Simulation summary

| compound | system | functional | remark | solution energy (taking up bixbyite In2O3 and giving off monoclinic HfO2) [eV per In] | magnitude of the change on doping in the vacuum-level step [eV] |
|---|---|---|---|---|---|
| m-Hf0.5Zr0.5O2 (-111) slab in vacuum (P21/c, 6 cation layers) | planes alternating Hf and Zr, unpassivated, 2 In substituting Hf plus 1 O vacancy per 44 Å² surface cell, dopants mid-film | r2SCAN on r2SCAN+rVV10 geometries | not checked against measurements | 1.004 | 0.13 |